DFT results

Crystal & Case & Functional & Remark & Result \\
\hline
rutile GeO$_{2}$ (P42/mnm) with Zr/(Zr+Ge) = 4.17% (1.5×10²¹ cm⁻³) & neutral dopants in a periodic supercell, undoped r2SCAN lattice parameters, without SOC & HSE06 on r²SCAN geometries & not checked against measurements & conduction electron group velocity as a fraction of the undoped band's at the filling level for one electron per dopant atom, corrected for folding by the dopant superlattice 0.92; Bloch spectral weight of the unfolded CB where E$_{F}$ would lie if each dopant donated one electron 92 %; Zr-projected weight of the conduction band at the E$_{F}$ expected for one electron per dopant 1.7 %; projected weight of the undoped conduction band on the atom to be replaced, at the level one electron per dopant would reach 2.4 % \\
In_Zn-doped MgZnO$_{2}$ (Pmc2_1, 3.12% of Zn sites, 6.6×10^20 cm^-3) & ordered-alloy model without spin-orbit coupling, periodic arrangement of neutral dopant atoms, undoped bulk r2SCAN cell dimensions & DFT-r2SCAN & not checked against measurements & band velocity at the Fermi surface normalized to the undoped band's (corrected for the dopant array's band folding) 0.96; spectral weight retained by the unfolded band at E$_{F}$ 83 %; site-projected band weight on In (Fermi surface) 14 %; projection of the pristine host band onto the atom the dopant replaces, at the Fermi surface 1.0 % \\